First-principles data

Compound; Case; Functional; Remark; Fermi-contact hyperfine coupling a for silicon-29 [MHz]; Axial spin-dipolar term b of the ²⁹Si A-tensor (A∥ = a_iso + 2b) [MHz]
Si; defect pair of a S substitutional and a Bi substitutional (SSi–BiSi), charge 0, spin 1/2, about Cs symmetry, nucleus: Si with 1 S at 2.30 Å and 3 Si at 2.33 to 2.36 Å, 4.0 Å from the atom with the most spin; PBEsol on HSE06 geometries; "probably depends on the cell's size; the isotropic part lacks core polarization"; -11.0; -6.59
4H-SiC; defect pair of a Si-on-C antisite and a B-for-C substitution (SiC–BC), 4H polytype, charge 0, spin 1/2, on the quasi-cubic site of C and the quasi-cubic site of C, about C1 symmetry, nucleus: Si with 4 Si at 2.16 to 2.20 Å, part of the defect, 2.95 Å from the atom with the most spin; HSE; the isotropic part lacks core polarization; -41.9; -30.4
β-Si₃N₄; Tc-for-Si substitution (TcSi), charge +2, spin 1/2, about Cs symmetry, nucleus: Si with 4 N at 1.70 to 1.81 Å, 3.09 Å from the atom with the most spin, mean of 2 alike; DD-PBE0 on HSE06 geometries; the isotropic part lacks core polarization; -19.5; -1.78